* tetragonal WRuNi₂ (P4/mmm): PET-OMat-S (machine-learned potential) Hill shear modulus 108.2 GPa, VRH-averaged elastic modulus E 283.4 GPa, elastic stiffness constant C11 353.0 GPa, elastic stiffness constant C12 233.6 GPa, elastic stiffness constant C13 181.7 GPa, elastic stiffness constant C33 338.0 GPa
* tetragonal ordered Ge₀.₅Si₀.₅O₂ (I4₁md), -1% uniaxial strain along [110]: r²SCAN (remark: without LO-TO splitting) top zone-centre optical mode 919 cm⁻¹